compound, symmetry, system, theory, remark, ΔHf [eV atom⁻¹]
Pt5S7Se3, P3m1, P3m1 order with 10% unlike pairs, r2SCAN+rVV10, doubtful: it includes the strain energy of another functional's geometry, -0.48